DFT results

Compound	Symmetry	System	Method	Remark	Result
gaseous MgC17H33NO3, the monomer of Mg2(thd)2(dmamp)2	-	of the crystal in space group P-1, Z = 1 (primitive cell)	rev-vdW-DF2	-	lowest harmonic vibrational frequency 14 cm^-1
substitutional H on an O site in amorphous gallium tin oxide (Ga/Sn = 1/1)	-	-	HISS	a learned potential made the glass; not checked against measurements	σ(E_m,min) over sites, metal-bound H → OH, q = +1 0.35 eV
Al3Ti	#139	Ar at a vacancy trap on the Ti sublattice, Ar adjacent to 12 Al, incl. Ti vacancy formation, μ_Ar from Ar(g), μ_Ti from pure Ti	RPBE on rescaled r2SCAN geometries	not checked against measurements	energy of solution ΔE_sol (ZPE not included) 7.37 eV; heat of solution with the ZPE correction calculated in r2SCAN 7.41 eV
Ga-Zn-O in the amorphous phase (Ga:Zn at. ratio 1:1)	-	Zn atom (neighbours O at 1.93, 1.95 and 2.06 Å; H at 1.61 Å; nearest metal Zn at 2.58 Å; 1.61 Å from the defect) at an O vacancy holding two H (charge 0; as two H on metals; the missing O was bonded to 2 Ga and 1 Zn; nearest metals Ga at 1.7 Å, Ga at 2.9 Å, Ga at 3.1 Å, Zn at 3.6 Å and Ga at 3.7 Å)	r2SCAN ΔSCF	not checked against measurements; a learned potential made the glass; includes a lasting rearrangement of the glass	Zn 2p core-level binding energy shift relative to the Zn average in the defect-free film -0.01 eV
low-density a-InGaZnO4 model with ρ = 5.24 g·cm⁻³	-	Zn atom (bonded to 3 O; to 4 O without the defect; 3.61 Å from the defect) at interstitial H (charge -1; as a hydroxyl; nearest metals Zn at 2.6 Å, In at 2.7 Å, Ga at 3.4 Å, Ga at 3.5 Å and Zn at 3.6 Å)	LAK on r2SCAN geometries	such values missed their lab check; a learned potential made the glass; metals trap two of the electrons, and in HSE06 such forms are almost never as stable as charge +1; includes a lasting rearrangement of the glass	zinc-67 quadrupolar coupling C_Q 53.9 MHz
(Zn, La) co-substituted perovskite CaTiO3 (1 Zn on Ti sites and 2 La on Ca sites per 8 formula units)	-	lowest-energy configuration found, zero stress, space group P1, pseudocubic axes with a ≤ b ≤ c	DFT-PBEsol	not checked against measurements; the perovskite cell's tilts and polarity may come from its cation order	average M–X–M angle between connected octahedra 153.8 °; maximum lattice angle deviation from 90° 0.9 °
adsorbed Rh cluster of 3 atoms on alpha-cristobalite SiO2 (101) having 4.9 NH2 sites per nm²	-	best structure from the search, no reaction with the substrate	rev-vdW-DF2	the same calculation in r2SCAN+rVV10 missed its lab check; may include a change of the surface itself; an atom lies within the surface; rests on an intact structure that is metastable against reacting with the surface; the surface is metastable, as it has a lower form	ΔE for detaching one adatom to infinite separation on the surface 0.44 eV
Si–O bond cleavage in Si(OH)F2-OSiH3 (a cluster model of SiO2) by OH⁻ in aqueous solution	-	with 6 extra explicit water molecules and 1 M etchant, via an associative route	LC-ωPBE-D3(BJ)/SMD//B3LYP-D4	this method missed its lab check; the change with temperature is unreliable	base-10 logarithm of the per-bond Eyring rate in s⁻¹ at 80 °C and an etchant concentration of 1 mol L⁻¹ 3.1
Si0.5Ge0.5(100)(2×1) with one Cl per dimer atom	-	etch step Cl2(g) → 2 Cl (together on the site's own Si), with the surface's Ge-Si (the named bond) and Si-Cl parted, and Ge-Cl formed (the first reaction of Cl2 near the Si-Ge back bond of (*Ge)(*Si)SiCl2; once the site has reacted with 1 Cl2), simulation cell with a 1.22 nm² cross-section parallel to the surface	transition-state theory on rev-vdW-DF2//r2SCAN+rVV10	r2SCAN+rVV10 missed its lab check on barriers; a higher saddle may lie on the way; another bond may react more easily; includes the strain of a crowded layer; one random arrangement of the alloy	log10 r (r in s⁻¹ per free site) from the gas phase at 1 Torr, 25 °C -5.9; log10 r (r in s⁻¹ per free site) from the gas phase at 1 Torr, 250 °C -2.3; log10 r (r in s⁻¹ per free site) from the gas phase at 1 Torr, 600 °C -0.3; log10 of the rate constant (s⁻¹) from the adsorbed state at 25 °C 0.8; log10 of the rate constant (s⁻¹) from the adsorbed state at 250 °C 5.4
rocksalt MgO	-	vacancy-fluorine pair (Vac(Mg)–F(O)), charge +1, spin 1, about Cs symmetry, nucleus: O with 5 Mg at 2.12 to 2.23 Å, with the most spin	DFT-HSE06	HSE06, which gave the structure, may spread the hole too far	¹⁷O isotropic hyperfine coupling constant -22.9 MHz; A_dip(¹⁷O) (A∥ = A_iso + 2A_dip) -56.6 MHz; C_Q(¹⁷O) -14.3 MHz; asymmetry parameter η 0.02; spin density integrated over the atom's Voronoi cell 0.767 electrons; PAW-sphere s spin population of the atom 0.012 electrons
(100) ScF3 at the fivefold site	-	ligand transfer F* + AlCl(CH3)2 → CH3* + AlFCl(CH3), which hands CH3 to a top Sc atom (originally bonded to 5 F; already with 2 CH3 in place of as many F), simulation cell with a 1.62 nm² cross-section parallel to the surface	ωB97M-V//r2SCAN+rVV10	r2SCAN+rVV10 missed its lab check on barriers; a lower path may exist; other bonds change too; the product has a lower form	E_a,overall (largest rise from any state to a later one, incl. desorption) 3.84 eV
Mg5 cluster on Ti(0001)	-	best structure from the search, no reaction with the substrate	r2SCAN+rVV10	this method missed its lab check; a larger cell may hold a lower, longer shape; the slab's magnetism may be an artefact	energy gain per atom on clustering of isolated adatoms (positive if clustering is favourable) -0.08 eV; ΔE for detaching one adatom to infinite separation on the surface -0.06 eV; per-atom energy with the bulk metal as zero -0.25 eV; mean adsorption energy per atom relative to free atoms (positive = exothermic) 2.06 eV